First-principles data

NiCl2* + Si* → NiCl* + SiCl* step on Si-terminated NiSi2(111) bearing a Si precoverage of 15.6 atoms per nm², in-plane cell area 1.15 nm²
functional: r2SCAN+rVV10//rev-vdW-DF2
remark: this method puts whole depositions too far uphill; an adsorbed state may be short-lived; it may split as it lands; the surface itself rearranges
energy change of the surface reaction, each species adsorbed on its own: -0.61 eV

elementary step SiHOCH3* → CH3O* + SiH* over silicon-terminated ZrSi2(021) indexed with c < a < b
functional: rev-vdW-DF2
remark: not checked against measurements
energy change of the surface reaction, each species adsorbed on its own: -0.81 eV

surface reaction NH3(ads) + I(ads) → NH2(ads) + HI(ads) on W(110)
functional: rev-vdW-DF2
remark: not checked against measurements
energy change of the surface reaction, each species adsorbed on its own: 1.52 eV

CH3CH2I(ads) → CH2CH2I(ads) + H(ads) on Mo(110) at a (CH3)3CN precoverage of 2.9 nm⁻², in-plane cell area 1.75 nm²
functional: optB88-vdW//rev-vdW-DF2
remark: not checked against measurements; an adsorbed state may be short-lived
energy change of the surface reaction, each species adsorbed on its own: -0.16 eV

adsorbate-free (10-10) surface of wurtzite-type ZnO, reaction SiH3* → SiH2* + H* (further dissociation; following SiH3(NiPr2) → SiH3* + NiPr2*; the grafted Si is bonded to one O of the surface), A = 1.34 nm² per surface cell
functional: RPBE//r2SCAN+rVV10
remark: not checked against measurements
reaction energy ΔE: -0.10 eV
ΔE_rxn, product at the best site found: -0.51 eV

surface reaction IrF2(ads) + H(ads) → IrF(ads) + HF(ads) on Ir(100)
functional: optB88-vdW//rev-vdW-DF2
remark: this method puts whole depositions too far uphill
energy change of the surface reaction, each species adsorbed on its own: -0.20 eV

fluorinated α-Al2O3(0001), θ(F) = 15.3 nm⁻², ligand transfer F* + GaCl3 → Cl* + GaFCl2, which hands Cl to a top Al atom (originally bonded to 3 O and 3 F), surface area of 1.37 nm² per cell
functional: r2SCAN+rVV10
remark: not checked against measurements; a surface atom is also pulled from its site
ΔE_rxn (separated reactants → adsorbed products, before desorption): 1.62 eV

SiF2N(CH3)2* → SiFN(CH3)2* + F* on the Si/Ti-terminated C54-TiSi2(131) surface (lattice parameters a < b < c)
functional: rev-vdW-DF2
remark: not checked against measurements
energy change of the surface reaction, each species adsorbed on its own: -0.44 eV

Ge(110):H (1 H per top Ge), etch step (*Ge)(*GeH)GeCl2 + HCl(g) → (*Ge)GeCl3 + *GeH2 (HCl breaking the Ge-Ge chain bond; once the site has reacted with 1 HCl), simulation cell of 1.36 nm²
functional: r2SCAN+rVV10
remark: not checked against measurements; other bonds change too
relative energy of the product (separated reactants = 0): 0.07 eV

P-doped silica glass (PSG, atomic P/Si = 1/8, Si32P4O74 supercell), reaction Si-O + H2S → Si-SH + H-O of one molecule with one Si-O bond, minimum over the sampled bonds of this type
functional: rev-vdW-DF2 on r2SCAN+rVV10 geometries
remark: the same calculation in r2SCAN+rVV10 missed its lab check on reaction energies; the glass is a bond-switching model
energy of reaction from the separated gas molecule and glass, negative when energetically favored: 0.11 eV

elementary step CH2CNH* + * → CH2CN* + H* on NiAl(100) with Al termination
functional: rev-vdW-DF2
remark: not checked against measurements
energy change of the surface reaction, each species adsorbed on its own: -0.22 eV

CaMgSi2O6 (amorphous), reaction Ca-O + HF → Ca-F + H-O of one molecule with one Ca-O bond, at one 2.45 Å bond picked for a low product, with the attacked Ca bonded to 5 O, and the leaving O to 1 Si, 1 Mg and 1 Ca at angles of 98° and 137° to the bond
functional: rev-vdW-DF2 on r2SCAN+rVV10 geometries
remark: the same calculation in r2SCAN+rVV10 missed its lab check on reaction energies; a learned potential made the glass; other bonds change too; the search is unsure in glasses with a metal; the molecule falls apart with no barrier
energy of reaction from the separated gas molecule and glass, negative when energetically favored: -1.57 eV

Ta3N5 (amorphous), reaction Ta-N + CH3OH → Ta-OCH3 + H-N of one molecule with one Ta-N bond, single representative site, r(Ta–N) = 2.2 Å, 6 N on the attacked Ta, 4 Ta on the leaving N, angles to the bond 97°/112°/122°
functional: r2SCAN on r2SCAN+rVV10 geometries
remark: the same calculation in r2SCAN+rVV10 missed its lab check on reaction energies; a learned potential made the glass; other bonds change too; the search is unsure in glasses with a metal; the molecule splits at another bond first
energy of reaction from the separated gas molecule and glass, negative when energetically favored: 4.43 eV

elementary step AlHI2* → AlI2* + H* on the Al/Cu-terminated θ-CuAl2(101) surface
functional: r2SCAN+rVV10//rev-vdW-DF2
remark: this method puts whole depositions too far uphill
energy change of the surface reaction, each species adsorbed on its own: -0.15 eV

Al(C2H5)Cl2* dissociation into AlCl2* and C2H5* on the Al/Ru-terminated RuAl(110) surface
functional: RPBE//rev-vdW-DF2
remark: this method puts whole depositions too far uphill
energy change of the surface reaction, each species adsorbed on its own: 0.07 eV

elementary step *HI → *H + *I on the Al-terminated (10-11) surface of Ni2Al3
functional: optB88-vdW//rev-vdW-DF2
remark: not checked against measurements
energy change of the surface reaction, each species adsorbed on its own: -2.29 eV

reaction Ru(EtCp)(dmpd)* → Ru(dmpd)* + (EtCp)* on Ru(10-11), dmpd: 2,4-dimethylpentadienyl
functional: optB88-vdW//rev-vdW-DF2
remark: this method puts whole depositions too far uphill
energy change of the surface reaction, each species adsorbed on its own: -3.28 eV

the reaction Al(CH3)3Br* → Al(CH3)3* + Br* on Al-terminated D023-ZrAl3(110)
functional: r2SCAN+rVV10//rev-vdW-DF2
remark: this method puts whole depositions too far uphill
energy change of the surface reaction, each species adsorbed on its own: -0.92 eV

elementary step CH3C(CH2)CH3* + * → CH3C(CH)CH3* + H* on Mo5Si3(110) with Si termination
functional: optB88-vdW//rev-vdW-DF2
remark: not checked against measurements
energy change of the surface reaction, each species adsorbed on its own: 0.21 eV

reaction SiH3Cl* → SiH3* + Cl* on Si-terminated MnP-type RhSi(011) (axes b < a < c) precovered with 4.4 PF3 per nm², in-plane cell area 1.58 nm²
functional: r2SCAN+rVV10//rev-vdW-DF2
remark: not checked against measurements; an adsorbed state may be short-lived
energy change of the surface reaction, each species adsorbed on its own: -0.69 eV

the reaction CH3CO* → CH3* + CO* on Rh(111) precovered with 11.9 O per nm², 1.01 nm² cell
functional: rev-vdW-DF2
remark: not checked against measurements
energy change of the surface reaction, each species adsorbed on its own: -0.36 eV

the reaction Sc(MeCp)2* + H* → Sc(MeCp)* + MeCpH* on Sc/Si-terminated ScSi(010) (axes c < a < b), MeCpH: 1-methylcyclopentadiene
functional: r2SCAN+rVV10//rev-vdW-DF2
remark: this method puts whole depositions too far uphill
energy change of the surface reaction, each species adsorbed on its own: 1.87 eV

elementary step *SiBrI2 → *SiI2 + *Br on tetragonal-phase MoSi2(110) with mixed Mo/Si termination
functional: RPBE//rev-vdW-DF2
remark: not checked against measurements
energy change of the surface reaction, each species adsorbed on its own: 0.06 eV

clean In0.5Ga0.5As(110), etch step (*As)(*Cl)GaCl2 → the surface without it + GaCl3(g) (GaCl3 leaving; once the site has reacted with 3 Cl2), surface area of 1.46 nm² per cell
functional: ωB97M-V//r2SCAN+rVV10
remark: not checked against measurements; the alloy is an ordered stand-in
ΔE_rxn (to separated products): 1.17 eV

the reaction HfBr2* → HfBr* + Br* on Si-terminated HfSi(210) (axes b < c < a)
functional: r2SCAN+rVV10//rev-vdW-DF2
remark: this method puts whole depositions too far uphill
energy change of the surface reaction, each species adsorbed on its own: 1.19 eV

amorphous Y2O3, reaction Y-O + NH3 → Y-NH2 + H-O of one molecule with one Y-O bond, at one 2.12 Å bond picked for a low transition state, with the attacked Y bonded to 5 O, and the leaving O to 4 Y at angles of 96°, 98° and 160° to the bond
functional: PBE0-D3(BJ) on r2SCAN+rVV10 geometries
remark: the same calculation in r2SCAN+rVV10 missed its lab check on reaction energies; a learned potential made the glass; other bonds change too; the search is unsure in glasses with a metal; the attacked bond doesn't fully break
energy of reaction from the separated gas molecule and glass, negative when energetically favored: -0.53 eV

the reaction HfI4* → HfI3* + I* on Hf/N-terminated HfN(100)
functional: rev-vdW-DF2
remark: this method puts whole depositions too far uphill
energy change of the surface reaction, each species adsorbed on its own: 0.51 eV

Y2Si2O7 (amorphous), reaction Si-O + NH3 → Si-NH2 + H-O of one molecule with one Si-O bond, at one 1.61 Å bond of the attacked SiO4 unit, selected for low transition-state energy, the leaving O bound to 1 Si and 2 Y at 120° and 130° from the bond
functional: rev-vdW-DF2 on r2SCAN+rVV10 geometries
remark: the same calculation in r2SCAN+rVV10 missed its lab check on reaction energies; a learned potential made the glass; other bonds change too; the search is unsure in glasses with a metal; the attacked bond doesn't fully break
energy of reaction from the separated gas molecule and glass, negative when energetically favored: 0.45 eV

amorphous SiO2 with 4.1 OH per nm², etch step (*O)SiF3 + HCl(g) + H2O(g) → *OH + H2O(g) + SiClF3(g) (HCl breaking the last Si-O back bond, with H2O as the proton's relay; once the site has reacted with 2 HF), at a site where one Si atom starts bonded to F at 1.56, F at 1.57, F at 1.57, O at 1.60 Å, 1.45 nm² cell
functional: RPBE//r2SCAN+rVV10
remark: not checked against measurements; one patch of a glass that a learned potential made; one site of one small amorphous model; the surface is metastable, as it has a lower form
reaction energy at infinite separation of both reactants and products: -0.01 eV
ΔE_rxn (separated reactants → adsorbed products, before desorption): 0.14 eV
ΔE_des for both gaseous products: -0.15 eV

clean GaP(110), etch step (*P)2(*PBr)GaBr → the surface without it + GaBr(g) (GaBr leaving; once the site has reacted with 1 Br2), surface area of 1.25 nm² per cell
functional: rev-vdW-DF2//r2SCAN+rVV10
remark: not checked against measurements; it's only for a move to another site
energy change of the surface reaction up to the adsorbed products, without desorption: 1.36 eV

reaction Ni(tmeda)Cl2* + O* → Ni(CH3N(CH3)CH2CHN(CH3)CH3)Cl2* + OH* on Ni(111), tmeda: tetramethylethylenediamine
functional: optB88-vdW//rev-vdW-DF2
remark: this method puts whole depositions too far uphill
energy change of the surface reaction, each species adsorbed on its own: -0.47 eV

AlN(10-10), with one NH2 on each top Al and one H on each top N, reaction N-AlMeCl* + N → N-AlCl(CH2)* + NH (hydrogen abstraction by a radical; following N-H* + AlMe2Cl → N-AlMeCl* + CH4; the grafted Al is bonded to one N and one NH2 of the surface), 0.93 nm² cell
functional: HSE06-D3(BJ)//r2SCAN+rVV10
remark: not checked against measurements
energy of reaction ΔEr (reactants and products both separated): 0.74 eV